Computed values

Task: estimate the Tersoff (force field) result for ordered Ge₀.₄Si₀.₆ (C2/m) (+1.2% biaxial strain in the (001) plane).
Answer: V/N 21.3 A^3/atom

Q: What does revPBE give for cubic HfO₂ (Fm3̄m) (remark: without LO-TO splitting)?
A: The top zone-centre optical mode is 563 cm-1.
Experiment gives HfO2 (monoclinic, P21/c) a highest zone-centre phonon of 774 cm⁻¹ (highest Raman-active mode, Raman spectroscopy).

Task: estimate the LAK result for ordered Ge₁.₅Si₁.₅N₄ (P6̄).
Answer: average electron effective mass 0.36 m0

Q: What does PBEsol+SOC give for HfO₆PbSc₂ (R3̄) (at 3 GPa)?
A: The computed energy gap is 2.84 eV.

Q: What does DFT-PBEsol give for F₆PbSi (R3̄) (+1% biaxial strain in the (10-10) plane, other dimensions held)?
A: The average electron effective mass is 0.86 m0.

Task: estimate the MACE-MPA-0 (machine-learned potential) result for AlTi₃ (P6₃/mmc) (-1.5% biaxial strain in the (0001) plane) (remark: without LO-TO splitting).
Answer: top zone-centre optical mode 271 cm-1

Q: What does CHGNet 0.3.0 (machine-learned potential) give for a freestanding sheet of PPbS₃ (+1% biaxial strain in its plane)?
A: The E(ε) − E(0) is 0.448 meV per atom and the average in-plane stress σ2D (+ tensile, − compressive) is 0.172 N/m.

Q: What does DFT-PBEsol give for AgYO2 (P63/mmc) (-1% biaxial strain in the (11-20) plane)?
A: The V/N is 15.9 A^3/atom.

Task: estimate the DFT-PBEsol result for InGaAlP3 (Imm2).
Answer: longitudinal sound velocity vl (polycrystalline) 5.921 km/s, transverse sound velocity vt of the polycrystalline aggregate 3.306 km/s and θD from elastic constants 391.9 K

Q: What does PBE+D3(BJ) give for W3TaSe5Te3 (Pm)?
A: The crystal density is 9.615 g cm⁻³, the mean distance to the closest neighbouring atom is 2.593 Å, the lattice parameter a is 5.886 Å, the b is 3.398 Å, the c lattice constant is 13.04 Å and the conventional unit-cell parameter β is 90.12 °.

Task: estimate the rev-vdW-DF2 result for PbGePBr (Pmn21) (+2% biaxial strain in the (010) plane).
Answer: longest P bond length in the first coordination shell 2.477 Å and out-of-plane strain normal to (010) -1.391 %

Q: What does optB88-vdW give for ordered Rb₀.₅K₀.₅Au (Fm3̄m) (at 1 GPa)?
A: The V/N is 29.4 A^3/atom.

Q: What does DFT-PBEsol give for CoNi₆PtSi₈ (Pm)?
A: The enthalpy of formation is -0.62 eV per atom.

Q: What does PBE+U give for BiCaMn₄O₇ (C2)?
A: The V/N is 14.4 A^3/atom.

Task: estimate the PET-OMat-S (machine-learned potential) result for Ir2Co3Al5 (P-6m2).
Answer: shear modulus (VRH average) 38.24 GPa, Young's modulus (Voigt–Reuss–Hill average) 103.4 GPa, elastic constant C11 246.2 GPa, elastic constant C12 98.60 GPa, elastic constant C13 64.25 GPa and elastic constant C33 148.0 GPa

Task: estimate the DFT-HSE06 result for O₄SiTi (Cmmm) (-2% biaxial strain in the (001) plane).
Answer: computed minimum vertical band gap 2.639 eV